First-principles data

fluorite-type CoSi2, +1% (111) biaxial strain by LDA → density of states within about 0.2 eV of the Fermi energy 0.341 states/eV per atom, average Fermi velocity 7.492 10⁵ m/s, Drude plasma energy ħω_p averaged over directions 6.484 eV, unscreened plasma energy in the basal plane 6.458 eV, Drude ħω_p (c-axis component) 6.534 eV, mean ρ0 × λ over crystal directions 9.248 10⁻¹⁶ Ω m²; vs measured: unstrained CoSi2 (Fm-3m): plasma energy 5.8 eV (optical)
cesium gallium telluride CsGaTe2 (C2/c) by WC (remark: doubtful: it includes the strain energy of another functional's geometry) → formation energy per atom -0.69 eV atom⁻¹
W2Mo2SeS7 (P1) by r2SCAN+rVV10 → hole effective mass (harmonic mean over directions) 0.740 m₀, WMoSe4–WMoS4 mixing energy (Cm endmembers as reference) 1.667 meV/atom
OsIr7 (Fm-3m) by optB86b-vdW → formation energy per atom 0.01 eV atom⁻¹
Al5Sb3Te3 (Pmm2) by r²SCAN → formation energy per atom -0.39 eV atom⁻¹
W3SnS7Se (P3m1) by r2SCAN+D3(BJ) → wavenumber of the lowest-lying optical phonon at the Brillouin zone centre (negative if imaginary) 14.60 1/cm
Be2Si2PBi3 (C2) by HSE → calculated energy band gap 0.77 eV
intermetallic CrIr3 (Pm-3m), -0.75% (110) biaxial strain by GGA-PBEsol → atomic volume 13.3 Å³/atom